- (CH₃)₃CN on O-precovered Mo(110) (10.7 O/nm²), 1.12 nm² cell: rev-vdW-DF2 (remark: the layer has a lower arrangement that the search missed) shortest bond from adsorbate N to surface Mo 2.09 Å, C-C bond length within the adsorbate 1.53 Å, C-N bond length within the adsorbate 1.53 Å